Computed values

Cu [No. 225], P interstitial defect (Pᵢ); RPBE (remark: not checked against measurements; a host atom left its site as it relaxed; may not be converged with the cell's size); ΔE_f relative to the most stable P site 1.84 eV
ZrSi₂ [No. 63], P interstitial defect (Pᵢ); RPBE (remark: not checked against measurements; a host atom left its site as it relaxed); formation energy relative to the most stable P site in the extreme Zr-rich limit, where a native defect has zero formation energy 3.69 eV; formation energy relative to the most stable P site in the extreme Si-rich limit, where a native defect has zero formation energy 2.23 eV; E_f − E_f,min for P sites at mid-range chemical potentials 2.96 eV
TiSi [No. 62], off-center P on the Ti site; DFT (r2SCAN) (remark: not checked against measurements); formation energy relative to the most stable P site in the extreme Ti-rich limit, where a native defect has zero formation energy 6.99 eV; formation energy relative to the most stable P site in the extreme Si-rich limit, where a native defect has zero formation energy 0.00 eV; E_f − E_f,min for P sites at mid-range chemical potentials 3.48 eV
CuAl₂ [No. 140], P interstitial defect (Pᵢ); DFT (PBEsol) (remark: not checked against measurements); formation energy relative to the most stable P site in the extreme Cu-rich limit, where a native defect has zero formation energy 1.05 eV; formation energy relative to the most stable P site in the extreme Al-rich limit, where a native defect has zero formation energy 0.98 eV; E_f − E_f,min for P sites at mid-range chemical potentials 0.82 eV